In2Au4BiSb (No. 38), -0.8% uniaxial strain along [010]; PBEsol (remark: doubtful); strain energy per atom: 0.121 meV per atom
TaTiCo6 (No. 25), +2% biaxial strain in the (001) plane, other dimensions held; PET-OMat-S (machine-learned potential); strain energy per atom: 12.93 meV per atom; mean biaxial stress (tension positive): 8.302 GPa